Simulation summary

Crystal  Space group  Case  Functional  Remark  Substitution energy [eV]
SiGe  #8  Al(Si) (site 2 of 4), substituted fraction x = 1/16  PET-OMat-S (machine-learned potential)  -  0.24
GeSi4  #8  P(Si) (site 6 of 8), substituted fraction x = 1/24  r²SCAN  -  0.39
Ta2NbSi6  #21  Zr(Nb), substituted fraction x = 1/4  PET-OMat-S (machine-learned potential)  -  0.20
Si3Ge  #115  As(Si) (next to 2 Ge and 2 Si), substituted fraction x = 1/24  PBE  doubtful: it includes the strain energy of another functional's geometry  0.50
CaBe2Ge2  #67  Pb(Ge) (4-fold site), substituted fraction x = 1/12  PBE  -  1.41
WTeO6  R-3  Mo substituting for W, under +1% of biaxial strain in the (0001) plane (on the ordered crystal's own axes), 1 in 4  PW91  doubtful: it includes the strain energy of another functional's geometry  1.13
Ge3N4  P31c  O substituting for N (site 3 of 4), 1 in 16  MACE-MPA-0 (machine-learned potential)  -  -1.89
PdBi  #194  Cd(Bi), substituted fraction x = 1/16  PBE  -  0.23
GeSi9  #82  B(Si) (site 1 of 3), substituted fraction x = 1/27  r²SCAN  -  0.87
strontium digallide  #191  La(Sr), substituted fraction x = 1/8  r²SCAN  -  -0.52
rock-salt TiN  Fm-3m  Mo substituting for Ti, 1 in 16  optB88-vdW  doubtful: it includes the strain energy of another functional's geometry  3.18
In3Ga3Se2Te4  #8  Br(Te) (site 2 of 4), substituted fraction x = 1/12  PET-OMAD-S+D3(BJ) (machine-learned potential)  -  -0.37
InGaO3  R32  Sn substituting for In, 1 in 8  LDA  doubtful: it includes the strain energy of another functional's geometry  0.87
rocksalt thorium nitride  -  Cl(N), substituted fraction x = 1/16  r²SCAN+SOC  doubtful: it includes the strain energy of another functional's geometry  1.53
GeSi4C  #156  As(Ge), substituted fraction x = 1/4  PBEsol  -  0.96
rhombohedral diindium trioxide  -  Pb(In), substituted fraction x = 1/12  PET-OMAD-S (machine-learned potential)  -  2.18
WMoS3Se  #160  Sb(Se), -1.5% biaxial strain in the (0001) plane (indexed on the ordered cell), 1 in 4  SevenNet-l3i5 (machine-learned potential)  doubtful: it includes the strain energy of another functional's geometry  1.42
LaAlO3  Imma  Sn substituting for Al, 1 in 8  PET-OMat-S (machine-learned potential)  -  5.49
Si4C3Ge  #38  As(Ge), substituted fraction x = 1/4  LDA  doubtful: it includes the strain energy of another functional's geometry  -0.43
stishovite (silicon(IV) oxide)  -  Al(Si), substituted fraction x = 1/8  PBE  -  0.83
In2PAs  #21  Si(As), biaxially strained by +1% in the (110) plane ({100} in cubic notation), substituted fraction 1/8  PBEsol  doubtful: it includes the strain energy of another functional's geometry  1.46
HfTiNi2Sn2  #31  Bi(Sn) (next to 4 Hf, 4 Ni and 2 Ti), substituted fraction x = 1/8  LDA  doubtful: it includes the strain energy of another functional's geometry  1.04
NbWMo2S8  Pmm2  V substituting for Mo (site 1 of 2), 1 in 4  MACE-MPA-0 (machine-learned potential)  doubtful: it includes the strain energy of another functional's geometry  0.17
In6N5P  #156  Sn(In) (site 2 of 6), substituted fraction x = 1/24  PET-OMat-S (machine-learned potential)  -  0.27